Computed values

| Crystal | Case | Functional | Remark | Result |
|---|---|---|---|---|
| the aqueous cleavage of the Si-O bond of Si(OSiH3)3-OH (a cluster model of SiO2) by H3PO4 with H3O⁺ | 3 further explicit waters, etchant at 1 mol/L, its parts already together, associative path | ωB97M-V/SMD//B3LYP-D4 | this method missed its lab check | electronic energy of the first transition state (Si–O bond formation with hydrogen transfer) with respect to the isolated reactants -9.7 kJ mol⁻¹; electronic energy of the adduct intermediate relative to the separated reactants -27.7 kJ mol⁻¹; TS2 electronic energy (Si-O bond breaks, vs. free reactants) -15.3 kJ mol⁻¹ |
| F⁻-induced Ge–O bond scission in the SiGe model cluster GeH(SiH3)2-OH in water | 3 extra explicit H2O, [etchant] = 1 M, associative pathway | ωB97M-V/SMD//B3LYP-D4 | this method missed its lab check; no saddle was found, so a constrained structure stands in for it | electronic energy ΔE of the first TS (formation of the germanium-fluorine bond) with the isolated reactants as zero -3.9 kJ mol⁻¹ |
| cleavage of the Si–Ge bond by aqueous HF2⁻ in the SiF3-Ge(SiH3)3 cluster model of SiGe | 3 extra explicit H2O, [etchant] = 1 M, associative pathway | ωB97M-V/SMD//B3LYP-D4 | this method missed its lab check; the vibrations don't confirm a saddle | electronic energy ΔE of the first TS (formation of the silicon-fluorine bond) with the isolated reactants as zero -41.8 kJ mol⁻¹ |
| rupture of the Si–N linkage upon OH⁻ attack on SiF3–N(SiH3)2 (a molecular model of silicon nitride) in aqueous media | no extra explicit H2O, [etchant] = 1 M, associative mechanism | ωB97M-V/SMD//B3LYP-D4 | this method missed its lab check; no saddle was found, so a constrained structure stands in for it; with so few waters the separated reactants lie too high, so the etchant seems too reactive | electronic energy ΔE of the first TS (formation of the silicon-oxygen bond) with the isolated reactants as zero -9.1 kJ mol⁻¹ |
| the aqueous cleavage of the Ga-N bond of Ga(OH)2(H2O)-NHGa(OH)2(H2O) (a cluster model of GaN) by H2PO4⁻ | 3 further explicit waters, etchant at 1 mol/L, a path on which the metal first binds the new group | ωB97M-V/SMD//B3LYP-D4 | this method missed its lab check; includes the metal's uptake of water; the metal may hold too few waters; forms with a further bridge, which can be much lower, were left out | electronic energy ΔE of the first TS (formation of the gallium-oxygen bond) with the isolated reactants as zero -85.8 kJ mol⁻¹ |
| aqueous cleavage of the Ge-Ge bond of Ge(GeH3)3-GeH3 (a cluster model of germanium) by F⁻ with NH4⁺ | adduct-free direct pathway, 1 M etchant as a preformed complex, 3 added explicit waters | ωB97M-V/SMD//B3LYP-D4 | this method missed its lab check; no saddle was found, so a constrained structure stands in for it | electronic energy of the first transition state relative to the separated reactants (Ge-F forms and Ge-Ge breaks) 98.4 kJ/mol |
| reaction of H2SO4 with In(OH)2(H2O)–PH2 (model compound for InP) that cleaves the In–P linkage in aqueous solution | explicit solvation by 3 extra waters, 1 molar etchant in preassociated form, bond from metal to entering group formed first | ωB97M-V/SMD//B3LYP-D4 | this method missed its lab check; includes the metal's uptake of water; the metal may hold too few waters | electronic energy of TS1 relative to separated reactants, H transfer -75.1 kJ mol⁻¹; electronic energy of the first intermediate relative to the separated reactants (with the bond whole and no new group other than water on the metal) -127.9 kJ/mol; electronic energy of TS2 (In–O bond formation) relative to separated reactants -98.8 kJ mol⁻¹ |
| the aqueous cleavage of the Ti-O bond of Ti(OH)3-OTi(OH)3 (a cluster model of TiO2) by Cl⁻ | 3 further explicit waters, etchant at 1 mol/L, a path on which the metal first binds the new group | ωB97M-V/SMD//B3LYP-D4 | this method missed its lab check; includes the metal's uptake of water; the metal may hold too few waters; forms with a further bridge, which can be much lower, were left out | electronic energy ΔE of the first TS (formation of the titanium-chlorine bond) with the isolated reactants as zero -38.1 kJ mol⁻¹; electronic energy of the intermediate (bond intact, new non-water ligand on the metal) relative to separated reactants -66.4 kJ mol⁻¹; TS2 electronic energy (Ti-O bond breaks, vs. free reactants) -41.5 kJ mol⁻¹; electronic energy of the product complex relative to the isolated reactants -36.7 kJ mol⁻¹ |